Simulation summary

compound; space group; theory; g(EF) [per eV per atom]
ReBe22; Fd-3m, no. 227; r²SCAN; 0.15
DyCo4B; P6/mmm, no. 191; r²SCAN; 0.56